| crystal | symmetry | system | theory | remark | substitutional energy [eV] |
|---|---|---|---|---|---|
| Cd3Hg2Se5 | Cm | Ag substituting for Cd (site 2 of 2), 1 in 9 | LDA | doubtful: it includes the strain energy of another functional's geometry | 1.44 |
| hexagonal La₃TiBi₅ | P6₃/mcm | substitutional scandium on the lanthanum site, substituted fraction x = 1/12 | PET-MAD-S 1.6 (machine-learned potential) | - | 1.36 |
| tetragonal NbNiSi | P4/nmm | substitutional indium on the silicon site, substituted fraction x = 1/8 | r2SCAN | - | 3.01 |
| B2 ruthenium monoaluminide | - | substitutional palladium on the ruthenium site, substituted fraction x = 1/16 | optB86b-vdW | doubtful: it includes the strain energy of another functional's geometry | -1.00 |
| tetragonal W₃MoCu₂Al₁₀ | P4/mmm | substitutional germanium on the aluminum site (next to 6 Al, 2 Cu, 1 Mo and 3 W), substituted fraction x = 1/20 | r2SCAN | - | 0.80 |
| monoclinic MgB₇ (magnesium heptaboride) | C2/m | substitutional beryllium on the magnesium site (2-fold site), substituted fraction x = 1/8 | r2SCAN+SOC | doubtful: it includes the strain energy of another functional's geometry | 1.50 |
| tetragonal MgV₂Ga₄ | I4/mmm | substitutional zirconium on the vanadium site, substituted fraction x = 1/8 | r2SCAN | doubtful: the cells may be in different spin or electronic states, so their differences needn't come from the stated change | -1.55 |
| monoclinic Zn₅STe₄ | Cm | substitutional indium on the zinc site (next to 4 Te), substituted fraction x = 1/25 | r2SCAN+D3(BJ) | doubtful: it includes the strain energy of another functional's geometry | 1.49 |
| rhombohedral Mg₃Y₂Cu | R3̄m | substitutional calcium on the yttrium site, substituted fraction x = 1/8 | PET-MAD-S 1.6 (machine-learned potential) | - | 0.09 |
| SnGe8Si3 | P1 | Al substituting for Ge (site 6 of 8), 1 in 16 | PET-OMAD-S (machine-learned potential) | - | 0.33 |
| GeAs2Te4 | R-3m | B substituting for Ge, 1 in 4 | r2SCAN | doubtful: it includes the strain energy of another functional's geometry | 2.11 |
| monoclinic Ag₂HgSnS₂Se₂ | C2 | substitutional chlorine on the selenium site, substituted fraction x = 1/8 | PBEsol | - | -0.12 |